Q: What does r²SCAN+D3(BJ) give for C2H6Br2SSe [P2_1/c] (at 1 gigapascals)?
A: The longest distance from C to its first shell of neighbours is 1.090 Å and the change in volume is -6.875 %.